First-principles data

At the r2SCAN level, orthorhombic MoOsIr₂ (space group Cmcm) shows a density ρ of 19.41 g/cm^3, a decomposition energy (negative if stable) of -16 meV/atom, a cohesive energy of 7.31 eV/atom and a N(EF) of 0.46 per eV per atom. At the r2SCAN level, NaScSi2O6 (space group C2/c) shows a modulus of rigidity (G) of 64 GPa and a Young's modulus (Y) of 162 GPa. At the r2SCAN level, orthorhombic Hf₂Si₂AsTe (space group Pmna) shows a modulus of rigidity (G) of 72 GPa and a Young's modulus (Y) of 176 GPa. According to r²SCAN+rVV10, monoclinic Li₃B₁₃N₁₄ (space group Pm) has a net spin moment of 0.00 μB per atom. According to DD-r²SCANH with spin-orbit coupling, monoclinic Zn₃TeS₂ (space group Cc) has a calculated band gap Eg of 2.96 eV. At the HSE06 level, tetragonal TaVO₄ (space group P4̄2₁m) shows a calculated min. direct gap of 2.82 eV and a calculated band gap in the presence of spin-orbit coupling of 2.81 eV. At the G0W0 from r²SCAN level, tetragonal RbGa₃F₈ (space group P4/nmm) shows an offset of the lowest direct bandgap above the fundamental bandgap in one-shot GW before excitonic corrections of 0.07 eV. At the r2SCAN level, the (102) tetragonal Ag₅Ga₃Te₈ surface (space group P4̄) (slab: large) shows an adsorption energy of COOH calculated with the r²SCAN functional of -0.61 eV. According to r2SCAN, tetragonal ScPb (space group I4₁/amd) has a formation energy per atom of -0.52 eV/atom. At the r2SCAN level, the (010) surface of Ti2HgN (space group Cmcm) shows a work function Φ of 4.70 eV. At the derived from HSE06, and from the study of a defect (r²SCAN+rVV10, against HSE06's band edges) level, Ga replacing Ge (Ga_Ge) in monoclinic Cu₂Zn₂Ge₃I₁₂ (space group C2/m) shows a ΔE between dopant acceptor level EA and nearest band edge of 1.07 eV. According to r²SCAN+rVV10, orthorhombic CuAl₂PN₄ (space group Pmn2₁) has a modulus of rigidity (G) of 118 GPa and a Young's modulus (Y) of 299 GPa. At the HSE06 level, cubic ZnIr₂S₄ (space group Fd3̄m) shows a calculated min. direct gap of 2.13 eV and a calculated band gap in the presence of spin-orbit coupling of 2.13 eV. According to r2SCAN, cubic SnB₃O₆ (space group Pa3̄) has a density ρ of 2.82 g/cm^3, a decomposition energy (negative if stable) of 97 meV/atom and a cohesive energy of 6.13 eV/atom. At the r2SCAN level, hexagonal Co₂TaAl (space group P6₃/mmc) shows a B0 of 187 GPa. According to r2SCAN, the (101) tetragonal YAu₃ surface (space group I4/mmm) has a surface energy per unit area of 0.99 J/m². At the r2SCAN level, rhombohedral Ni₁₅OsIr₂Zn₂ (space group R3̄m) shows a B0 of 223 GPa. At the r2SCAN level, monoclinic YPd₄Cu₆Au₂ (space group Cm) shows a formation energy per atom of -0.33 eV/atom. According to r2SCAN, Sc3Zr3Ni2 (space group Cm) has a formation energy per atom of -0.22 eV/atom. At the r²SCAN+D4 level, rhombohedral ZnTa₂F₁₂ (space group R3̄) shows an interlayer sliding barrier of 1.32 meV/Å² and an energy barrier for interlayer sliding at the more resistant gap if two exist of 1.32 meV/Å². At the r²SCAN+rVV10 level, monoclinic GdBi₁₁Ge₁₂Te₃₆ (space group C2) shows a density ρ of 6.42 g/cm^3, a decomposition energy (negative if stable) of 3 meV/atom and a cohesive energy of 3.10 eV/atom. According to r2SCAN, monoclinic MnRhTe₄ (space group P2₁/m) has a mean specific surface energy of the Wulff polyhedron of 0.36 J/m², a Wulff area fraction of the main facet family of 22 %, a Wulff shape flatness of 1.19, a degree of elongation of the equilibrium particle shape of 1.7, a degree of sphericity of the equilibrium crystal habit of 0.86 and a formation energy of a 5-nanometer particle of -0.315 eV/atom. At the RPBE level, the (101̄2) hexagonal Ta₂Co₃Ga surface (space group P6₃/mmc) shows a non-dissociative N₂ adsorption energy with the RPBE functional of -0.70 eV. At the r²SCAN+rVV10 level, tetragonal La₄Ga₂O (space group I4/mmm) shows a modulus of rigidity (G) of 25 GPa and a Young's modulus (Y) of 65 GPa. According to r²SCAN+rVV10, RbZr6Cl7 (space group P3) has a modulus of rigidity (G) of 11 GPa and a Young's modulus (Y) of 29 GPa. At the r²SCAN+rVV10 level, cubic Ba₂AuBi (space group Fm3̄m) shows an average volume per atom of 35.5 Å³/atom. At the r²SCAN+rVV10 level, PbSnTe2 (space group Pmc21) shows a density ρ of 7.31 g/cm^3, a decomposition energy (negative if stable) of 30 meV/atom and a cohesive energy of 3.25 eV/atom. According to r2SCAN, tetragonal AgHg₂BS₄ (space group I4̄2m) has a formation energy per atom of -0.27 eV/atom. At the PBEsol level, trigonal LiCuAl (space group P3m1) shows a formation energy per atom of -0.23 eV/atom. According to BEEF-vdW, Gd2O3 (space group P21/m) has a calculated band gap Eg of 2.59 eV. Experimentally, Gd2O3 (Ia-3) has a band gap of 5.2 eV. According to PBEsol, the (110) orthorhombic LaNiRu surface (space group Imma) (no spin) (remark: perhaps lowered by a distortion) has a surface energy per unit area of 1.60 J/m². At the r2SCAN level, hexagonal Pr₅Si₄ (space group P6/mmm) shows a formation energy per atom of -0.72 eV/atom.